## homogeneous gas reaction TiI4 + SiF2 → Ti(SiF2I)I3 (bond insertion)
transition-state theory with Eckart tunneling on ωB97M-V//ωB97X-D3(BJ) results
remark: this method missed its lab check on rates; overstated, as the saddle lies below the reactants; may be far slower at low pressure
log10 of the per-collision reaction probability at 100 °C in the high-pressure limit: -3.9
log10 of the per-collision reaction probability at 200 °C in the high-pressure limit: -4.0
log10 of the per-collision reaction probability at 300 °C in the high-pressure limit: -4.1
log10 of the per-collision reaction probability at 400 °C in the high-pressure limit: -4.2

## unsupported (001) slab of rutile SnO$_2$ (space group P42/mnm) containing 16 cation layers, clean slab
r²SCAN+rVV10 results
remark: this method missed its lab check
percentage change from bulk in the separation of cation layers 1 and 2 (labelled from the surface inwards, mean of upper and lower faces): -20.4 %
percentage change from bulk in the separation of cation layers 2 and 3 (labelled from the surface inwards, mean of upper and lower faces): 12.8 %
percentage change from bulk in the separation of cation layers 3 and 4 (labelled from the surface inwards, mean of upper and lower faces): -6.7 %
percentage change from bulk in the separation of cation layers 4 and 5 (labelled from the surface inwards, mean of upper and lower faces): 4.1 %
percentage change from bulk in the separation of cation layers 5 and 6 (labelled from the surface inwards, mean of upper and lower faces): -2.3 %
percentage change from bulk in the separation of cation layers 6 and 7 (labelled from the surface inwards, mean of upper and lower faces): 1.6 %

## gas-phase dissociative ionization e⁻ + Ru(CO)4(NCMe) → Ru(CO)4⁺ + MeCN + 2 e⁻, NCMe: acetonitrile
ωB97M-V//ωB97X-D3(BJ) results
remark: not checked against measurements; far from the other functionals
thermochemical threshold E$_{th}$(0 K): 7.97 eV

## gas-phase dissociation AsH2(SiMe3) → AsH2 + SiMe3
ωB97M-V//ωB97X-D3(BJ) results
remark: not checked against measurements
bond strength (BDE, 0 K): 2.99 eV

## vapor-phase conversion of WF$_6$ and TiCl$_4$ into WClF$_5$ and TiCl$_3$F by exchange of ligands
transition-state theory with Eckart tunneling on ωB97M-V//ωB97X-D3(BJ) results
remark: not checked against measurements
log10 of the high-pressure-limit rate constant (cm³ molecule⁻¹ s⁻¹) at 100 °C: -23.5
log10 of the high-pressure-limit rate constant (cm³ molecule⁻¹ s⁻¹) at 200 °C: -21.7
log10 of the high-pressure-limit rate constant (cm³ molecule⁻¹ s⁻¹) at 300 °C: -20.5
log10 of the high-pressure-limit rate constant (cm³ molecule⁻¹ s⁻¹) at 400 °C: -19.6

## mirror-symmetric WS$_2$/MoS$_2$/WS$_2$ trilayer in the AbA/BcB/AbA configuration, stacking written from the bottom layer up, anion sites capitalized, lattice mismatch fully accommodated by strain
rev-vdW-DF2 with spin-orbit coupling results
remark: not checked against measurements
wavefunction weight on layer 2 from the bottom at the conduction band edge E$_c$: 52 %
wavefunction weight on layer 3 from the bottom at the conduction band edge E$_c$: 24 %

## two-atom system of uncharged Mn and Ta in free space, lowest state identified, atoms colliding head-on, vs. initial relative kinetic energy
scalar-relativistic MP2 results
remark: not checked against measurements; lacks spin-orbit coupling, which matters here; less sure, as one determinant describes the pair poorly
distance of closest approach at 100 eV: 1.021 Å

## interstitial H in amorphous Ga-Zn-O with an Ga/Zn atomic ratio of 1/1, sample #6, 162 atoms
HISS results
remark: a learned potential made the glass; the activation energy is too high, to judge by measurements
migration energy for long-range transport measured from the global-minimum site, charge state +1: 1.48 eV

## Y3Ag3Ga8 (space group Immm), r2SCAN structure, axes a < b < c
DFT (r2SCAN) results
G/A (ballistic) across (111): 0.242 ×10¹⁵ S/m²

## amorphous Al$_2$O$_3$ with 7.2 OH/nm², reaction Mo(cht)(CO)3 → Mo(cht)(CO)2* + CO (Mo(cht)(CO)3 = tricarbonyl(cycloheptatriene)molybdenum) at a full inhibitor layer of bis(dimethylamino)dimethylsilane (bound by SiMe2(NMe2)2 + H* → SiC4H12N* + C2H7N; 1.8 per nm²), A = 1.11 nm², P = 10 Pa
transition-state theory on ωB97M-V//r²SCAN+rVV10 results
remark: not checked against measurements; from a constrained structure, not a true saddle; one patch of a glass that a learned potential made; the constraint may raise the top; the slab has a lower form; with estimated vibrations
log10 of the net rate per site in s⁻¹ at 150 °C, ignoring competing reactions: -19.1
log10 of the net rate per site in s⁻¹ at 250 °C, ignoring competing reactions: -15.9
log10 of the net rate per site in s⁻¹ at 350 °C, ignoring competing reactions: -13.7

## Ce-substituted HfO$_2$ (monoclinic, P21/c) with a Ce cation fraction of 12.5%, coherent with the (001) plane of the polar phase at +2% biaxial strain, in its own most stable orientation, one SQS supercell (Hf$_{28}$Ce$_4$O$_{64}$)
DFT (r2SCAN) results
remark: not checked against measurements
shortest edge length of the pseudo-cubic unit cell: 5.185 Å
second-longest pseudocubic lattice parameter: 5.187 Å
long-axis lattice parameter of the pseudocubic cell: 5.395 Å

## amorphous InGaZnO_x (In/Ga/Zn molar ratio 3/1/1), Zn atom (bonded to 4 O; 3.85 Å from the defect) at interstitial H (charge -1; as H on metal; nearest metals In at 1.9 Å, In at 1.9 Å, Ga at 2.7 Å, Zn at 3.0 Å and Zn at 3.0 Å)
DFT (r2SCAN) results
remark: not checked against measurements; a learned potential made the glass; usually not the lowest form at this charge; includes a lasting rearrangement of the glass; without the cell's charged background, about 0.2 eV higher per unit of positive charge; with the core hole its sign may differ
initial-state Zn 1s core-level binding energy shift relative to the Zn average in the defect-free film: 0.46 eV
Zn 1s binding energy shift in the initial-state approximation, relative to the same atom without the defect: 0.07 eV

## BHCl2 adsorbed on Cu(111)
optB88-vdW//rev-vdW-DF2 results
remark: the same calculation in rev-vdW-DF2 missed its lab check on binding energies
adsorption Gibbs free energy ΔG$_{ads}$(T, p) at T = 200 °C and p = 10 Pa, harmonic approximation: 0.60 eV
adsorption Gibbs free energy ΔG$_{ads}$(T, p) at T = 300 °C and p = 10 Pa, harmonic approximation: 0.85 eV
adsorption Gibbs free energy ΔG$_{ads}$(T, p) at T = 400 °C and p = 10 Pa, harmonic approximation: 1.09 eV

## near-interface regular oxygen atom, a-HfO$_2$ on a-In$_3$GaZn$_2$O$_8$, 2.0 Å into the amorphous HfO2 from interface 1, total charge +1, reaction: O-H → H on another O, sought towards the channel's middle
r²SCAN + harmonic transition-state theory results
remark: one path at one site in one model; the end differs between HSE06 and r2SCAN; only H's modes are counted, with one too many at the saddle; no tunnelling; not checked against measurements
reverse H/D kinetic isotope effect at 125 °C: 1.1
reverse H/D kinetic isotope effect at 400 °C: 1.1

## 3C polytype of SiC (F-43m) with nitrogen substituting for 3.7% of the silicon at a dopant density of 1.8×10²¹ cm⁻³, without spin-orbit coupling, r2SCAN cell size and shape kept as before doping, periodically spaced neutral dopants, local point group 3m
TASK on r²SCAN geometries results
remark: not checked against measurements; one dopant per cell can't show mixed charge states
number of free charge carriers in the host bands per impurity atom: 0.00

## single molybdenum adatom on suspended monolayer WS$_2$ (1H polytype) without defects
r²SCAN+rVV10 results
remark: this method missed its lab check; a lower state that displaces an atom of the sheet isn't counted
adsorption energy at the most stable site, relative to the isolated atom (positive = bound): 0.81 eV
formation energy at the most stable site, referenced to bulk Mo: 5.18 eV

## m-HfO$_2$(001) between two Ti$_3$AlC(001) contacts, Hf atom (bonded to 6 O at 1.98 to 2.38 Å; 3.1 Å into the monoclinic HfO2(001) from the electrode's outer plane) in a stack
DFT (r2SCAN) results
remark: one small model of the interface; the stack's own moments are left out
Hf Bader charge (ground state): 2.68 e
number of screening electrons drawn onto the core-hole atom in states within roughly 1 eV of the Fermi energy: 0.61

## the gas-phase reaction TeMe2 → TeMe + Me
a collision-limit estimate on ωB97M(2)//PBE0-D3(BJ) results
remark: not checked against measurements; spin-orbit coupling is treated only roughly
upper bound on log10(k∞/s⁻¹) at 200 °C: -7.2
upper bound on log10(k∞/s⁻¹) at 300 °C: -2.9
upper bound on log10(k∞/s⁻¹) at 400 °C: 0.1

## Si-F bond cleavage in Si(SiH$_3$)$_3$-F (cluster model of halogen-etched Si) by aqueous OH⁻, explicit solvation by 6 further H2O, 1 mol dm⁻³ etchant, by an associative mechanism
ωB97M-V/C-PCM//B3LYP-D4 results
remark: this method missed its lab check
Gibbs free energy of association of the separated reactants into the reactant complex at 25 °C: 20.9 kJ mol⁻¹
relative Gibbs energy of the intermediate adduct (25 °C, separated reactants taken as zero): -14.2 kJ mol⁻¹
ΔG of TS2 vs. separated reactants (Si–F cleavage, 25 °C): -11.1 kJ mol⁻¹
free energy of the product complex with respect to the isolated reactants at 25 °C: -28.6 kJ mol⁻¹

## the reaction Ir(cyclo[C(CHCH3)CHCHCHCH])(cod)* → Ir(cod)* + cyclo[C(CHCH3)CHCHCHCH]* on Ir(211), cod: 1,5-cyclooctadiene
rev-vdW-DF2 results
remark: the barrier may be far too high, as the path may not begin at the reactant's lowest pose
TS Ir···C distance (bond cleavage): 2.55 Å
TS imaginary mode frequency with a frozen slab (absolute value): 104 cm-1
q$_{Bader}$(ads) at the TS: -0.17 e
ΔZPE‡ (forward): -0.04 eV

## amorphous ternary oxide containing indium and gallium in a mole ratio of 3 to 1, O atom (bonded to 3 In; 2.67 Å from the defect) at interstitial H (charge +1; as a hydroxyl; nearest metals In at 2.5 Å, In at 2.7 Å, In at 2.7 Å, In at 2.9 Å and In at 3.2 Å)
DFT (r2SCAN) results
remark: such values missed their lab check; a learned potential made the glass
¹⁷O NMR quadrupolar coupling parameter C_Q: 4.09 MHz
EFG asymmetry parameter η: 0.43

## symmetric Σ13 (431) [$\bar{1}$11] tilt boundary in face-centered cubic rhodium
DFT (r2SCAN) results
largest interstitial void radius, measured to the nearest nucleus: 2.19 Å

## β-ZrF$_4$ (100) surface, reaction Zr(acac)2* + F* + Sn(acac)2(g) → Zr(acac)3* + SnF(acac)(g) at a top Zr atom (originally bonded to 6 F), simulation cell with a 1.54 nm² cross-section parallel to the surface
ωB97M-V//r²SCAN+rVV10 results
remark: not checked against measurements; a state may be metastable; crowded by its periodic images
ΔE of ligand uptake: -0.02 eV

## CHF3 adsorbed on fluorinated β-Ga2O3(010), with 2.9 terminal F and 8.7 bridging F per nm², coverage 0.73 per nm², intact
rev-vdW-DF2//r²SCAN+rVV10 results
remark: not checked against measurements; the surface is metastable, as it has a lower form
adsorbate binding energy E$_b$ (more negative = stronger binding): -0.46 eV